When tetragonal Zn₂GeSiAs₄ (space group #121) is calculated with DFT (PBEsol), the volume per atom is 22 Å^3/atom.